DFT results

r2SCAN + one-dimensional multiphonon theory with HSE06 coupling predicts that Zr(Hf) in monoclinic HfO2 (spin-polarized, total moment 0 μB at charge state 0 and 1 μB at charge state -1) (remark: one charge would lose its carrier to a band; from an extrapolated curve; near or past the s-wave limit, so it only shows fast capture; such values missed their lab check badly, and real capture can be far faster) has a direct multiphonon-emission cross section for conduction-band electron capture at 300 K, q = 0 of 2.6e-17 cm².